Within PBEsol, a cluster of 2 In atoms on the bare RuAl(110) surface (most stable flat-lying geometry) is found to have a r_min(In-In) within the cluster of 3.20 angstrom, a shortest distance to a surface Ru atom of 2.62 angstrom, a net Bader charge of the cluster of 0.50 e, a Σm_Hirshfeld over the cluster atoms (spin only) of 0.0 Bohr magnetons and an adhesion energy relative to the free cluster frozen in its supported geometry (positive = bound) of 5.66 eV.